## GaAlSe₃ [Cc, monoclinic]
r2SCAN+rVV10 results
effective mass of electrons: 0.24 mₑ

## ordered Sn₀.₅Ge₀.₅I₂ [P2/c, monoclinic]
r2SCAN results
effective mass of electrons: 0.35 mₑ

## ScTeBr [Pmmn]
r2SCAN+rVV10 results
effective mass of electrons: 1.24 mₑ

## scandium oxyiodide (ScOI) [C2/m, monoclinic]
r2SCAN+D4 results
effective mass of electrons: 1.92 mₑ

## NaTl2ScBr6 [Fm-3m]
r2SCAN results
effective mass of electrons: 3.08 mₑ

## Na₂Sn₂O₃ [R32, rhombohedral]
r2SCAN results
effective mass of electrons: 1.36 mₑ

## ordered Hg₀.₅Cd₀.₅O [C2/m, monoclinic]
r2SCAN+D4 results
effective mass of electrons: 0.46 mₑ

## BaCu₂S₂ [I4/mmm, tetragonal]
r2SCAN results
effective mass of electrons: 0.33 mₑ

## SiSeS [Cmmm, orthorhombic]
r2SCAN results
effective mass of electrons: 1.92 mₑ

## Sr₃Pb₄Te₇ [R3, rhombohedral]
r2SCAN+rVV10 results
effective mass of electrons: 0.40 mₑ

## Bi₂CrS₄Cl [C2/m, monoclinic]
r2SCAN+rVV10 results
effective mass of electrons: 0.98 mₑ

## lead(IV) sulfide (PbS₂) [I4/mcm, tetragonal]
r2SCAN results
effective mass of electrons: 0.20 mₑ